{"formula": "rhombohedral Cd₄HgS₂Se₃", "sg": "R3m", "xc": "GGA-PBEsol", "atomic volume [Å³/atom]": 27}
{"formula": "trigonal NaInTiF₆", "sg": "P312", "xc": "LDA+U", "remark": "doubtful: it relaxed to a cell whose proportions differ from the given one's by over 8%", "atomic volume [Å³/atom]": 16}
{"formula": "trigonal CsK₂F₃", "sg": "P3̄m1", "xc": "GGA-PBEsol", "remark": "without LO-TO splitting", "ω_max(Γ) [cm-1]": 271}
{"formula": "rhombohedral KRb₂Ag₃Sb₂", "sg": "R3̄m", "xc": "GGA-PBEsol", "atomic volume [Å³/atom]": 32}
{"formula": "Mn6Se4TeS", "sg": "Cm", "xc": "PET-OMat-S (machine-learned potential)", "bulk modulus B0 [GPa]": 44}
{"formula": "cubic LiVPtZn", "sg": "F4̄3m", "case": "fixed LiNbPtZn cell", "xc": "r2SCAN meta-GGA", "nearest-neighbor distance averaged over all atoms [Å]": 2.663, "avg. NN distance at the V site (8 neighbors) [Å]": 2.663}
{"formula": "B2 MnPd", "case": "strained +3.6% in shear between [110] and [001]", "xc": "PBEsol+DMFT", "remark": "not the ground state", "theoretical band gap [eV]": 0.0, "observed": "unstrained MnPd (P4/mmm): band gap = 0 eV (metallic, no gap)"}
{"formula": "rhombohedral Ge₃Si₃C₂", "sg": "R3m", "xc": "MACE-MPA-0 (machine-learned potential)", "lowest ω_opt(Γ) (< 0 if imaginary) [cm-1]": 63.47}
{"formula": "rhombohedral CdIn₄P₄Se", "sg": "R3m", "case": "strained +1.2% in shear between [11̄00] and [112̄0]", "xc": "GW (G0W0 from r²SCAN)", "theoretical band gap [eV]": 1.2}
{"formula": "CaHfSb", "sg": "P4/nmm", "xc": "GGA-PBEsol", "VRH Poisson's ratio": 0.263, "isotropic aggregate VP [km/s]": 3.982, "polycrystalline shear wave velocity [km/s]": 2.259, "θD from elastic constants [K]": 254.4}
{"formula": "RaAuTeF", "sg": "P4/nmm", "xc": "GGA-PBEsol", "theoretical Eg (direct) [eV]": 0.289}
{"formula": "trigonal Mo₂RhAl₉", "sg": "P312", "xc": "GGA-PBEsol", "remark": "without LO-TO splitting", "ω_max(Γ) [cm-1]": 384}